We ran PBEsol on YIr2Si2 (Cmme) and found that its density of states within about 0.4 eV of the Fermi level is 0.475 states/eV per atom.

When Sr5PtAg2 (C2/c) is calculated with PBEsol, the density of states within about 0.4 eV of the Fermi level is 0.584 states/eV per atom.

When a neutral xenon interstitial defect (Xe_i) in La3Rh2Pt7 (C2/m) (36-atom host supercell) is calculated with r²SCAN, the density of states within about 0.4 eV of the Fermi level is 0.686 states/eV per atom.

We ran AM05 on a neutral aluminum vacancy (V_Al) (next to 4 Al, 6 Co and 4 Cu) in Co3CuAl2 (P4mm) (24-atom host supercell) and found that its density of states within about 0.4 eV of the Fermi level is 0.941 states/eV per atom, its spin polarisation near the Fermi level is -29.41 % and its largest spin moment on one atom is 1.399 μB.

When a neutral niobium vacancy (V_Nb) (site 1 of 4) in Zr3Nb4N7 (Cm) (42-atom host supercell) is calculated with r²SCAN+SOC, the density of states within about 0.4 eV of the Fermi level is 0.316 states/eV per atom.

When substitutional arsenic on the tantalum site (As_Ta) in 2Ha-tantalum diselenide (1/8 substitution) is calculated with rVV10, the density of states within about 0.4 eV of the Fermi level is 0.598 states/eV per atom.

When a neutral platinum vacancy (V_Pt) (next to 2 Ag, 8 Pt and 2 Zr) in ZrPt6Ag (P4/mmm) (32-atom host supercell) is calculated with LDA, the density of states within about 0.4 eV of the Fermi level is 0.774 states/eV per atom.

We ran r²SCAN on substitutional nickel on the cobalt site (Ni_Co) (site 5 of 10) in Co5Cu2 (P3m1) (10% Ni doping) and found that its density of states within about 0.4 eV of the Fermi level is 0.619 states/eV per atom, its spin polarisation near the Fermi level is -55.78 %, its net spin moment of the cell is 16.61 μB and its largest spin moment on one atom is 1.900 μB.

When a neutral antimony vacancy (V_Sb) in Zr4Sb2AsP (P-3m1) (32-atom host supercell) is calculated with HSE06, the density of states within about 0.4 eV of the Fermi level is 0.321 states/eV per atom.

When substitutional aluminum on the nickel site (Al_Ni) (5-fold site) in UNi2As2 (Cmme) (1/12 substitution) is calculated with PBEsol, the density of states within about 0.4 eV of the Fermi level is 1.449 states/eV per atom, the spin polarisation near the Fermi level is 68.25 %, the net spin moment of the cell is 13.41 μB and the largest spin moment on one atom is 2.197 μB.

We ran r²SCAN on Ca substituting for Y (8-fold site) in Y5Ge3 (P63/mcm) (1 in 20) and found that its density of states within about 0.4 eV of the Fermi level is 0.496 states/eV per atom.

We ran GAM on substitutional cadmium on the aluminum site (Cd_Al) in HfRh4Zn2Al (P4/mmm) (1/4 substitution) and found that its density of states within about 0.4 eV of the Fermi level is 0.275 states/eV per atom.

When GdFe5 (P6/mmm) is calculated with PBEsol, the density of states within about 0.4 eV of the Fermi level is 0.999 states/eV per atom, the spin polarisation near the Fermi level is -1.25 % and the largest spin moment on one atom is 7.138 μB.

We ran PBEsol on substitutional zirconium on the titanium site (Zr_Ti) in delta′-dititanium nitride (1/20 substitution) and found that its density of states within about 0.4 eV of the Fermi level is 0.471 states/eV per atom.

We ran r²SCAN+SOC on Zr8Zn7Cu (Cmmm) (pair arrangement: intermediate) and found that its density of states within about 0.4 eV of the Fermi level is 0.648 states/eV per atom.

When MnFeCo2Ni4 (P4/mmm) is calculated with PBEsol, the density of states within about 0.4 eV of the Fermi level is 1.112 states/eV per atom, the spin polarisation near the Fermi level is -6.72 % and the largest spin moment on one atom is 2.831 μB.

We ran PBEsol+SOC on ScFe2SiC (Cmcm) and found that its density of states within about 0.4 eV of the Fermi level is 0.854 states/eV per atom.

When substitutional scandium on the platinum site (Sc_Pt) (site 3 of 3) in Pt3Al (P4/mbm) (1/24 substitution) is calculated with HSE06, the density of states within about 0.4 eV of the Fermi level is 0.340 states/eV per atom.

When La2Rh3Ge (P6_3/mmc) is calculated with r²SCAN, the density of states within about 0.4 eV of the Fermi level is 0.649 states/eV per atom.

When BaCoSi (P4/nmm) is calculated with PBEsol, the density of states within about 0.4 eV of the Fermi level is 0.726 states/eV per atom and the largest spin moment on one atom is 0.000 μB.

We ran vdW-DF3-opt1 on a neutral gold vacancy (V_Au) (site 1 of 7) in Au12CuIn3 (Amm2) (32-atom host supercell) and found that its density of states within about 0.4 eV of the Fermi level is 0.325 states/eV per atom.

We ran GFN1-xTB (tight binding) on neutral selenium on the sulfur site (Se_S) in NbW3S2Se6 (Imm2) (24-atom host supercell) and found that its density of states within about 0.4 eV of the Fermi level is 0.412 states/eV per atom.

When Si6C5Ge (P-4m2) is calculated with LDA, the density of states within about 0.4 eV of the Fermi level is 0.127 states/eV per atom.

When substitutional aluminum on the silicon site (Al_Si) in Y2Cu3Si (Pmm2) (1/4 substitution) is calculated with optB86b-vdW, the density of states within about 0.4 eV of the Fermi level is 0.599 states/eV per atom.